MnPt6In (space group Fm-3m) / r²SCAN / ε′(633 nm) -3.8 / imaginary relative permittivity (2nk) at 633 nm 36
LaIr4In2Ge4 (space group I-42m) / r²SCAN / ε′(633 nm) 18 / imaginary relative permittivity (2nk) at 633 nm 10
Sc6GeP2Se3 (space group C2/m, #12) / r²SCAN / ε′(633 nm) 5.9 / imaginary relative permittivity (2nk) at 633 nm 10
AuNi4Dy (space group F-43m, #216) / r²SCAN / ε′(633 nm) -10 / imaginary relative permittivity (2nk) at 633 nm 26
Co4YLaP4 (space group P4/mmm, #123) / r²SCAN / ε′(633 nm) 2.4 / imaginary relative permittivity (2nk) at 633 nm 14
Rh2CuSb (space group Fm-3m) / r²SCAN / ε′(633 nm) -4.6 / imaginary relative permittivity (2nk) at 633 nm 15
Au2NpSi2 (space group I4/mmm, #139) / r²SCAN / ε′(633 nm) 3.8 / imaginary relative permittivity (2nk) at 633 nm 19
Ag2PdSc (space group Pmmn, #59) / r²SCAN / ε′(633 nm) 2.9 / imaginary relative permittivity (2nk) at 633 nm 15
PdCaGe (space group Pnma, #62) / r²SCAN / ε′(633 nm) -3.9 / imaginary relative permittivity (2nk) at 633 nm 7.4
FeIr3 (space group P4/mmm) / r²SCAN / ε′(633 nm) -18 / imaginary relative permittivity (2nk) at 633 nm 38
AuHf4C2 (space group Cmcm, #63) / r²SCAN / ε′(633 nm) -0.91 / imaginary relative permittivity (2nk) at 633 nm 12
MgV2Rh3 (space group P4/mmm) / r²SCAN / ε′(633 nm) -3.3 / imaginary relative permittivity (2nk) at 633 nm 29
IrMnSi (space group P-62m, #189) / r²SCAN / ε′(633 nm) 5.2 / imaginary relative permittivity (2nk) at 633 nm 15
AlCo2Zr2 (space group P4/mbm, #127) / r²SCAN / ε′(633 nm) 1.9 / imaginary relative permittivity (2nk) at 633 nm 26
V6C2N (space group P-31m, #162) / r²SCAN / ε′(633 nm) 4.1 / imaginary relative permittivity (2nk) at 633 nm 30
Y8GeP3Se4 (space group R-3m, #166) / r²SCAN / ε′(633 nm) 4.7 / imaginary relative permittivity (2nk) at 633 nm 5.4